Calculated properties

[SevenNet-l3i5 (machine-learned potential)] Fe4Co(001) surface (No. 139), 21.4 Å thick film: E_surf = 2.63 J m⁻²
[GGA-PBE] rock-salt aluminum arsenide(001) surface (No. 225), 15.9 Å thick film: E_surf = 0.38 J m⁻²
[TPSS] moganite (silica), (001) surface plane, 10.3 Å thick film (remark: doubtful: it includes the strain energy of another functional's geometry): E_surf = 2.20 J m⁻²; vs experiment: SiO2 (amorphous): mean surface energy 0.27 J/m² (surface enthalpy)
[GGA-PBE] TiMoN2(11-20) surface (No. 187), 8.7 Å thick film: E_surf = 1.96 J m⁻²
[GGA-PBE] half-Heusler LiInSn(110) surface, 4.7 Å thick film (remark: doubtful: it includes the strain energy of another functional's geometry): E_surf = 0.46 J m⁻²
[PET-OMAD-S (machine-learned potential)] CsRb3(110) surface (No. 225), 8.0 Å thick film: E_surf = 0.04 J m⁻²
[GGA-PBEsol] CoAsP (P21), (100) surface, 10.4 Å film (remark: doubtful: it includes the strain energy of another functional's geometry): E_surf = 1.22 J m⁻²
[r²SCAN] LaAlH6(11-20) surface (No. 166), 16.1 Å thick film (remark: doubtful: it includes the strain energy of another functional's geometry): E_surf = 0.51 J m⁻²
[LDA (VWN)] molybdenum tetraboride (MoB4) (No. 71), (110) surface plane, 10.1 Å thick film (remark: doubtful: it includes the strain energy of another functional's geometry): E_surf = 2.37 J m⁻²
[r²SCAN] Zr2TaC3(10-10) surface (No. 164), 11.2 Å thick film: E_surf = 3.48 J m⁻²
[EAM (force field)] TiAl2(010) surface (No. 65), 12.1 Å thick film: E_surf = 1.09 J m⁻²
[SevenNet-0 (machine-learned potential)] LiRh2As(110) surface (No. 225), 4.1 Å thick film: E_surf = 1.15 J m⁻²
[GGA-PBE] TaCu(10-10) surface (No. 166), 5.6 Å thick film (remark: doubtful: it includes the strain energy of another functional's geometry): E_surf = 1.93 J m⁻²
[GGA-PBEsol] FeB-type titanium monosilicide(001) surface (No. 62), 7.4 Å thick film: E_surf = 2.69 J m⁻²
[PET-MAD-S 1.6 (machine-learned potential)] rh-indium oxide(10-11) surface, 6.9 Å thick film: E_surf = 1.11 J m⁻²
[PET-OMat-S (machine-learned potential)] Al3As2Sb(11-20) surface (No. 156), 4.2 Å thick film: E_surf = 0.49 J m⁻²
[GGA-PBE] wurtzite CuI (P63mc), (10-10) surface, 14.9 Å film: E_surf = 0.08 J m⁻²
[PET-OMat-S (machine-learned potential)] Zr2PdZn(110) surface (No. 123), 9.5 Å thick film: E_surf = 1.38 J m⁻²
[EAM (force field)] TiMoAl4(001) surface (No. 12), 18.1 Å thick film: E_surf = 1.47 J m⁻²
[PET-MAD-S 1.6 (machine-learned potential)] TiPtSi2 (Pmn21), (100) surface, 5.4 Å film: E_surf = 1.64 J m⁻²
[Tersoff (force field)] Si5C(100) surface (No. 44), 7.1 Å thick film: E_surf = 1.25 J m⁻²
[MACE-MPA-0 (machine-learned potential)] SrMg2FeH8(10-10) surface (No. 164), 3.9 Å thick film: E_surf = 0.57 J m⁻²
[DFT-LDA] Cu2ZrP2(0001) surface (No. 164), 12.2 Å thick film (remark: doubtful: it includes the strain energy of another functional's geometry): E_surf = 0.88 J m⁻²
[GGA-PBEsol] Al2AsBi(11-20) surface (No. 156), 4.2 Å thick film: E_surf = 0.44 J m⁻²
[MACE-MPA-0 (machine-learned potential)] Pt2GeSi (P21/m), (010) surface, 5.5 Å film: E_surf = 1.20 J m⁻²
[GGA-PBEsol] TiAl4 (R-3m), (11-20) surface, 7.3 Å film (remark: doubtful: it includes the strain energy of another functional's geometry): E_surf = 1.33 J m⁻²
[GGA-PBE] SnSiO4(100) surface (No. 5), 9.9 Å thick film: E_surf = 1.29 J m⁻²
[revPBE] TiRhCoAl(110) surface (No. 99), 8.5 Å thick film (remark: doubtful: it includes the strain energy of another functional's geometry): E_surf = 1.58 J m⁻²
[revPBE] L12 LaPb3 (Pm-3m), (111) surface, 11.5 Å film: E_surf = 0.43 J m⁻²
[GGA-PBEsol] CoPtGeSi(100) surface (No. 31), 5.2 Å thick film: E_surf = 1.92 J m⁻²
[GGA-PBEsol] rock-salt aluminum nitride(001) surface, 18.2 Å thick film: E_surf = 1.58 J m⁻²
[DFT-LDA] ZnTe (F-43m), (110) surface, 4.2 Å film: E_surf = 0.37 J m⁻²; vs experiment: surface energy 0.56 J/m² ((110) face, fracture energy, fracture experiments)